Calculated properties

Zn2In3 [P63/mmc] by r2SCAN → hyperbolic spectral bandwidth Δ(ħω) 0.00 eV, interband ε2 averaged over 800–2500 nm 82
PtPb₂ [#140] by r2SCAN → hyperbolic spectral bandwidth Δ(ħω) 0.00 eV, interband ε2 averaged over 800–2500 nm 52